DFT results

When monoclinic B4 Ga1 P5 (Cm, #8) is calculated with LAK (remark: doubtful: it includes the strain energy of another functional's geometry), the ΔEf is -0.35 eV/atom.

When Ag3MnF6 (R-3) is calculated with PBE+U, the ΔEf is -1.83 eV/atom.

When half-Heusler niobium iron antimonide is calculated with DFT-PBE, the ΔEf is -0.33 eV/atom.

When fergusonite lutetium tantalate (C2/c, #15) is calculated with DFT-PBEsol, the ΔEf is -3.31 eV/atom.

When trigonal Hg1 Pb1 S1 Se1 (P3m1, #156) is calculated with PET-OMat-S (machine-learned potential), the ΔEf is -0.27 eV/atom.

We ran DFT-r2SCAN on monoclinic Mo1 Se4 Sn1 (P2/m, #10) (remark: doubtful: it includes the strain energy of another functional's geometry) and found that its ΔEf is -0.36 eV/atom.

When monoclinic S4 Ti1 Zr1 (P2₁, #4) is calculated with DFT-PBE, the ΔEf is -1.30 eV/atom.

When monoclinic C6 Si2 Ta7 W1 (Cm, #8) is calculated with MACE-MPA-0 (machine-learned potential), the ΔEf is -0.36 eV/atom.

When InAlNSb (Cm) is calculated with DFT-r2SCAN (remark: doubtful: it includes the strain energy of another functional's geometry), the ΔEf is -0.24 eV/atom.

We ran optB88-vdW on trigonal Mo2 S3 Se3 Ti1 (P3m1, #156) and found that its ΔEf is -1.01 eV/atom.

We ran PBE+D3(BJ) on monoclinic Mo3 Te8 W1 (Pm, #6) and found that its ΔEf is -0.22 eV/atom.

We ran DFT-PBE on La4AgGaO8 (C2/m) (remark: doubtful: it includes the strain energy of another functional's geometry) and found that its ΔEf is -2.67 eV/atom.

When In4GaNAs4 (I4mm) is calculated with SevenNet-l3i5 (machine-learned potential), the ΔEf is 0.09 eV/atom.

When rhombohedral Cu2 F3 (R3̄c, #167) is calculated with DFT-PBEsol, the ΔEf is -1.23 eV/atom.

When trigonal Ga1 Ge2 S5 Sb1 (P3m1, #156) is calculated with DFT (LDA) (remark: doubtful: it includes the strain energy of another functional's geometry), the ΔEf is -0.42 eV/atom.

When Ta₂AlC MAX phase (P6₃/mmc, #194) is calculated with WC (remark: doubtful: it includes the strain energy of another functional's geometry), the ΔEf is -0.58 eV/atom.

We ran revPBE on tetragonal Ge3 Si1 (P4̄m2, #115) and found that its ΔEf is 0.02 eV/atom.

When tetragonal Ca1 O3 Sn2 (P4/nmm, #129) is calculated with rev-vdW-DF2, the ΔEf is -1.88 eV/atom.

When TiMoSe2Te2 (P-6m2) is calculated with DFT-PBEsol (remark: doubtful: it includes the strain energy of another functional's geometry), the ΔEf is -0.60 eV/atom.

When hexagonal B2 C2 Ge3 Hg3 (P6̄m2, #187) is calculated with DFT-PBEsol, the ΔEf is 1.00 eV/atom.

When tetragonal Mo1 O6 W1 (P4/nmm, #129) is calculated with DFT (LDA) (remark: doubtful: it includes the strain energy of another functional's geometry), the ΔEf is -2.35 eV/atom.

As measured, Cu3Sn (Pmmn) has a formation enthalpy of -32.8 kJ/mol (orthorhombic Cu3Ti type). When epsilon-Cu3Sn (Pmmn) is calculated with DFT-PBEsol, the ΔEf is -0.02 eV/atom.

We ran PET-OMat-S (machine-learned potential) on monoclinic Fe1 Mo1 P1 Sb1 (Pm, #6) and found that its ΔEf is -0.14 eV/atom.

We ran DFT-PBE on HfRu2N3 (P-3m1) and found that its ΔEf is -0.16 eV/atom.